DFT results

r²SCAN+rVV10 predicts that defect chalcopyrite HgGa2Se4 in I-4 has a one-dimensional r.m.s. amplitude of vibration of mercury atoms at 298 K of 0.141 Å, a one-dimensional r.m.s. amplitude of vibration of gallium atoms at 298 K of 0.108 Å and a one-dimensional r.m.s. amplitude of vibration of selenium atoms at 298 K of 0.108 Å.
r2SCAN predicts that Al2SrSi2O8 in P-3c1, No. 165 has a Froehlich coupling parameter of the electron polaron of 2.81, a polaronic binding energy of a conduction electron of 169 meV, an e⁻ polaron eff. mass of 0.85 m_0, a hole Fröhlich coupling constant of 6.92 and a mean longitudinal optical phonon energy of 58 meV.